{"formula": "Fe₇Sn₇F₃₄", "sg": "#12", "xc": "LDA", "remark": "not the ground state; doubtful: it includes the strain energy of another functional's geometry", "E_f [eV/atom]": -2.27}
{"formula": "C₂ClNO", "sg": "#2", "xc": "vdW-DF-C09", "remark": "doubtful: it includes the strain energy of another functional's geometry", "E_f [eV/atom]": 0.02}
{"formula": "Fe3Pt", "sg": "P2/m", "xc": "AM05", "E_f [eV/atom]": -0.02}
{"formula": "iron diindium tetrasulfide", "sg": "#82", "xc": "vdW-DF2", "remark": "doubtful: it includes the strain energy of another functional's geometry", "E_f [eV/atom]": -0.57}
{"formula": "Fe₃Co₃Ni₄", "sg": "#156", "xc": "PBEsol", "E_f [eV/atom]": 0.03}
{"formula": "PdIn₆", "sg": "#123", "xc": "r2SCAN", "E_f [eV/atom]": -0.15}
{"formula": "Sn₄PbCdSe₆", "sg": "#12", "xc": "LDA", "remark": "doubtful: it includes the strain energy of another functional's geometry", "E_f [eV/atom]": -0.42}
{"formula": "MgLa₃Ru", "sg": "#221", "xc": "rSCAN", "E_f [eV/atom]": -0.20}
{"formula": "MgTi₃Ir₂NiIn₂", "sg": "#38", "xc": "HSE06", "E_f [eV/atom]": -0.55}
{"formula": "CoPtNi₅", "sg": "#160", "xc": "PBEsol", "E_f [eV/atom]": 0.05}
{"formula": "SbGa4NAs4", "sg": "R3m", "xc": "r2SCAN", "E_f [eV/atom]": -0.20}
{"formula": "Ag2TlNbO4", "sg": "I-42m", "xc": "HSE06", "E_f [eV/atom]": -1.39}
{"formula": "Ni₅Sn", "sg": "#12", "xc": "r2SCAN", "E_f [eV/atom]": -0.03}
{"formula": "CsKH₂Br₄", "sg": "#97", "xc": "WC", "remark": "doubtful: it includes the strain energy of another functional's geometry", "E_f [eV/atom]": -1.15}
{"formula": "plutonium disilicide", "sg": "#65", "xc": "PET-OMat-S (machine-learned potential)", "E_f [eV/atom]": -0.54}
{"formula": "Ir₂Pt₇", "sg": "#162", "xc": "r2SCAN", "E_f [eV/atom]": 0.06}